Calculations on an antimony dopant on a tellurium site in ordered Mg0.75Cd0.25Te (P-43m) (an ordered alloy) with r²SCAN+rVV10 (remark: this charge state isn't settled) yield a distance from the Sb atom to its nearest neighbour, Mg (charge +1) of 2.76 Å and a displacement of the Sb atom from the lattice site (charge +1) of 0.67 Å.